| compound | case | theory | remark | log10 of the reaction probability per collision from the gas (300 °C, if the layer doesn't block it) |
|---|---|---|---|---|
| surface step chd* → cyclo[CH$_2$CHCHCHCHCH]* + H* on the Ru(0001) surface carrying 4.9 preadsorbed C$_2$H$_5$ per nm² | 1.02 nm² cell, chd: 1,3-cyclohexadiene | harmonic transition-state theory on rev-vdW-DF2 | this method missed its lab check on clean surfaces' barriers; the layer has a lower arrangement that the search missed; the layer rearranges into a higher form than its reference, and a lower one may exist; the search may have missed a lower arrangement of the layer; any barrier to entering the layer is left out; may be too fast, as any rise to the separated fragments isn't counted | -0.4 |
| elementary step HCOOH* → HCO* + OH* on Mo(321) at an F precoverage of 10.8 nm⁻² | 1.11 nm² cell | harmonic transition-state theory on RPBE//rev-vdW-DF2 | any barrier to entering the layer is left out | -16.3 |
| CH$_3$CH(CH$_3$)OH* → CH$_3$C(CH$_3$)OH* + H* on Rh(111) with 1.3 hfac ligands per nm² preadsorbed | 1.57 nm² cell, hfac: hexafluoroacetylacetonate | harmonic transition-state theory on RPBE//rev-vdW-DF2 | any barrier to entering the layer is left out; may be too fast, as any rise to the separated fragments isn't counted | -12.8 |
| reaction Ir(EtCp)(CO)2* → Ir(CO)2* + (EtCp)* on Ir(111) precovered with 5.6 CO per nm² | 1.61 nm² cell | harmonic transition-state theory on optB88-vdW//rev-vdW-DF2 | the same calculation in rev-vdW-DF2 missed its lab check on clean surfaces' barriers; any barrier to entering the layer is left out; may be too fast, as any rise to the separated fragments isn't counted | 0.0 |
| elementary step MoF$_6$* → MoF$_5$* + F* on the Si termination of tetragonal MoSi$_2$(112) at 7.3 nm⁻² H precoverage | 1.24 nm² cell | harmonic transition-state theory on RPBE//rev-vdW-DF2 | the surface itself rearranges; the layer rearranges into a higher form than its reference, and a lower one may exist; any barrier to entering the layer is left out; the saddle is mainly another motion than the bond's breaking; may be too fast, as any rise to the separated fragments isn't counted | 0.0 |